With RPBE on rescaled r2SCAN geometries, we obtain for one Br atom captured by the Si monovacancy in VSi₂ (P6₂22, no. 180) (Br with 5 V and 9 Si neighbors) (remark: not checked against measurements; the lowest interstitial has a host atom off its site, which may take a high barrier to reach; in the undisturbed crystal it would dissolve less, bind to vacancies much more strongly and perhaps move faster) a vacancy trapping energy of interstitial bromine neglecting zero-point energy (positive when trapping is favorable) of 6.28 eV and a vacancy trap binding energy for the bromine interstitial (attraction positive, r2SCAN ZPVE included) of 6.27 eV.

With RPBE on rescaled r2SCAN geometries, we obtain for one Br atom captured by the Al monovacancy in PtAl₂ (Fm3̄m, no. 225) (Br with 4 Pt and 6 Al neighbors) (remark: not checked against measurements; the lowest interstitial has a host atom off its site, which may take a high barrier to reach; in the undisturbed crystal it would dissolve less, bind to vacancies much more strongly and perhaps move faster) a vacancy trapping energy of interstitial bromine neglecting zero-point energy (positive when trapping is favorable) of 0.94 eV and a vacancy trap binding energy for the bromine interstitial (attraction positive, r2SCAN ZPVE included) of 0.93 eV.

With r2SCAN, we obtain for Br trapped at a vacancy of N in HfN (Fm-3m) (Br next to 6 Hf and 12 N) (remark: not checked against measurements; the small cell strains the interstitial, raising its energy) a vacancy trapping energy of interstitial bromine neglecting zero-point energy (positive when trapping is favorable) of 5.67 eV and an Eb of interstitial Br to the vacancy (with ZPE, Eb > 0 for attraction) of 5.67 eV.

Calculations on Br trapped at a vacancy of Ti in TiAlN2 (I41/amd) (Br next to 6 N and 3 Ti and 1 Al, one Al atom moved from its own site to a site of Ti) with r2SCAN (remark: not checked against measurements; the small cell strains the interstitial, raising its energy; the lone vacancy reconstructs, with one Al atom moved from its own site to a site of Ti) yield a vacancy trapping energy of interstitial bromine neglecting zero-point energy (positive when trapping is favorable) of 2.18 eV and an Eb of interstitial Br to the vacancy (with ZPE, Eb > 0 for attraction) of 2.18 eV.

Calculations on one Br atom captured by the Al monovacancy in RuAl (Pm3̄m, no. 221) (Br with 8 Ru and 6 Al neighbors) with RPBE on rescaled r2SCAN geometries (remark: not checked against measurements; the small cell strains the interstitial, raising its energy; the lone vacancy reconstructs, with one Ru atom moved from its own site to a site of Al) yield a vacancy trapping energy of interstitial bromine neglecting zero-point energy (positive when trapping is favorable) of 6.04 eV and a vacancy trap binding energy for the bromine interstitial (attraction positive, r2SCAN ZPVE included) of 6.06 eV.